Simulation summary

r2SCAN0 gives CdZn2Se2Te (P3m1) a calculated band gap of 1.72 eV.
optPBE-vdW gives BiSb$_{3}$Se$_{3}$ (R-3m, no. 166) a calculated band gap of 0.00 eV.
CAM-B3LYP+SOC gives RbLuTe$_{2}$ (P6$_{3}$/mmc, no. 194) a calculated band gap of 4.41 eV.
GW (G0W0@HSE06) gives Sr$_{3}$VN$_{3}$ (Cmcm, no. 63) a calculated band gap of 1.95 eV.